{"formula": "ionizing collision of an electron with a free NbI3 molecule producing NbI2 + I⁺ + 2e", "xc": "ωB97M-V//ωB97X-D3(BJ)", "remark": "not checked against measurements; includes a large, rough spin-orbit shift", "thermochemical threshold at 0 K [eV]": 13.15}
{"formula": "the gas-phase dissociative ionization e⁻ + WBr → W⁺ + Br + 2 e⁻", "xc": "PBE0-D3(BJ)//ωB97X-D3(BJ)", "remark": "not checked against measurements; includes a large, rough spin-orbit shift", "thermochemical threshold at 0 K [eV]": 11.40}